Computed values

When the etch step (*Ge)2GeF2 + F(g) → (*Ge)GeF3 + *Ge• (F• breaking the Ge-Ge back bond; once the site has reacted with 1 HF) on Ge(100)-(2×1), with one H on each dimer atom (1.28 nm² cell) is calculated with rev-vdW-DF2//r2SCAN+rVV10 (remark: not checked against measurements; its electronic state is in doubt), the energy of the product relative to the separated reactants is -3.47 eV.

We ran r2SCAN on r2SCAN+rVV10 geometries on the reaction Al-O + HCl → Al-Cl + H-O of one molecule with one Al-O bond in a-Zr2Al2O7 (lowest value found among bonds of this type) (remark: the same calculation in r2SCAN+rVV10 missed its lab check on reaction energies; a learned potential made the glass; the search is unsure in glasses with a metal; the attacked bond doesn't fully break) and found that its reaction energy relative to the gas-phase molecule and the pristine glass (negative = exothermic) is 0.27 eV.

We ran rev-vdW-DF2 on the reaction AlCpI* → AlI* + (Cp)* on Al-terminated Ni2Al3(10-11) (remark: this method puts whole depositions too far uphill) and found that its energy change of the surface reaction, each species adsorbed on its own is -0.55 eV.

We ran RPBE//rev-vdW-DF2 on the dissociation of adsorbed CH3C into adsorbed CH2C and H on Rh(100) (remark: not checked against measurements) and found that its energy change of the surface reaction, each species adsorbed on its own is 0.30 eV.

When the Ir(100) surface step *Ir(acac)2 + *H → *Ir(acac) + *Hacac (Hacac: acetylacetone (enol), acac: acetylacetonate) is calculated with optB88-vdW//rev-vdW-DF2 (remark: this method puts whole depositions too far uphill), the energy change of the surface reaction, each species adsorbed on its own is -0.17 eV.

We ran RPBE//rev-vdW-DF2 on the surface reaction SiCl3F(a) → SiCl2F(a) + Cl(a) on the Si termination of HfSi(210) (unit cell axes b < c < a) (remark: not checked against measurements) and found that its energy change of the surface reaction, each species adsorbed on its own is -1.78 eV.

When the reaction CuI* + H* → Cu* + HI* on Al/Cu-terminated θ-CuAl2(101) is calculated with rev-vdW-DF2 (remark: this method puts whole depositions too far uphill), the energy change of the surface reaction, each species adsorbed on its own is 1.58 eV.

We ran RPBE//rev-vdW-DF2 on the reaction CH2N* → HCN* + H* on Al/Cu-terminated η2-CuAl(001) (axes b < c < a) (remark: not checked against measurements) and found that its energy change of the surface reaction, each species adsorbed on its own is 0.66 eV.